Calculated properties

* beta-quartz germania: DFT-PBE ΔH_f -1.5 eV atom⁻¹; vs measured: GeO2 (phase not stated): formation enthalpy = -580 kJ/mol (298 K)
* PdPtF8 (space group C2, No. 5): RPBE ΔH_f -1.3 eV atom⁻¹
* cubic TaSrO3: MACE-MPA-0 (machine-learned potential) ΔH_f -3.0 eV atom⁻¹
* Sn4C3Ge (space group R3m, No. 160): DFT-r2SCAN (remark: doubtful: it includes the strain energy of another functional's geometry) ΔH_f 0.7 eV atom⁻¹
* CsGeI2Br (space group P4/mmm): SCAN ΔH_f -1.1 eV atom⁻¹
* CuYCl4 (space group P2/m): DFT-r2SCAN (remark: doubtful: it includes the strain energy of another functional's geometry) ΔH_f -1.9 eV atom⁻¹
* NiCuBaAs2 (space group I-4m2, No. 119): MACE-MPA-0 (machine-learned potential) ΔH_f -0.6 eV atom⁻¹
* Bi2La (space group Cmmm, No. 65): MACE-MPA-0 (machine-learned potential) ΔH_f -0.7 eV atom⁻¹
* CdNaP (space group P63mc, No. 186): PET-OMAD-S+D3(BJ) (machine-learned potential) ΔH_f -0.2 eV atom⁻¹
* ordered Ta0.5Nb0.5N (space group Pmm2, No. 25): PET-OMAD-S (machine-learned potential) ΔH_f -1.4 eV atom⁻¹
* AlGa2As3 (space group Cm, No. 8): DFT-PBE ΔH_f -0.4 eV atom⁻¹
* GaAlS3 (space group R32, No. 155): DFT (LDA) ΔH_f -1.1 eV atom⁻¹
* PbSi5N8 (space group Pm, No. 6): DFT-r2SCAN (remark: doubtful: it includes the strain energy of another functional's geometry) ΔH_f -0.7 eV atom⁻¹
* ordered InP0.25As0.75 (space group Cm, No. 8): DFT-r2SCAN ΔH_f -0.4 eV atom⁻¹
* AlInGa2O6 (space group Cm): DFT-PBE (remark: doubtful: it includes the strain energy of another functional's geometry) ΔH_f -1.9 eV atom⁻¹
* SnGeO2 (space group Imma): vdW-DF-C09 ΔH_f -1.3 eV atom⁻¹